Computed values

We ran hybrid DFT (HSE06) on interstitial H near the interface of SiO2 on relaxed Si0.5Ge0.5(001) (1.0 Å into the amorphous SiO2 from interface 2, bonded to 1 Ge + 1 Si at charge +1, bonded to 1 Si at charge -1) (remark: one site in one model) and found that its net spin moment (charge state -1) is 0.00 μB, its length of the H atom's shortest bond, to Si (charge state -1) is 1.446 Å and its intrinsic atomic orbital (IAO) charge of the H atom (charge state -1) is -0.15 e.
We ran optB86b-vdW on r²SCAN geometries on substitutional Zn on the B site in hexagonal ZrB2 [P6/mmm] (rich limits set by the pure elements or spontaneous vacancies, ignoring other compounds) (remark: not checked against measurements; may not be converged with the cell's size) and found that its solution energy (Zr-rich, Zn from bulk Zn) is 1.32 eV and its solution energy (B-rich, Zn from bulk Zn) is 2.90 eV.
When the band of the rock of CH3 bonded to Si (mixed with the Si-C stretch of CH3 bonded to Si; the 3rd highest in wavenumber of 3 such; one mode per cell) at the reacting site before the step O-H* + HfCl4 → O-HfCl3* + HCl on α-cristobalite SiO2(101) with 2.4 OSiMe3 and 2.4 OH per nm² (1.6 nm² cell) is calculated with DFT (PBEsol) (remark: not checked against measurements; one of several forms of this termination), the infrared intensity (per cell, field normal to the surface) is 0.8 km/mol.
We ran transition-state theory on RPBE//r²SCAN+rVV10 on the etch step (*Si)2(*SiCl)CCl + HCl(g) → (*Si)2CHCl + *SiCl2 (HCl breaking the C-Si dimer bond; C in place of the reacting Si atom) on Si(100)-(2×1), with one Cl on each dimer atom (1.18 nm² cell) (remark: r2SCAN+rVV10 missed its lab check on barriers; a lower path may exist) and found that its log10 of the rate of crossing the barrier in s⁻¹ (from the gas at 1 Torr, per free site, 25 °C) is -36.3, its log10 of the rate of crossing the barrier in s⁻¹ (from the gas at 1 Torr, per free site, 250 °C) is -19.3 and its log10 of the rate of crossing the barrier in s⁻¹ (from the gas at 1 Torr, per free site, 600 °C) is -10.2.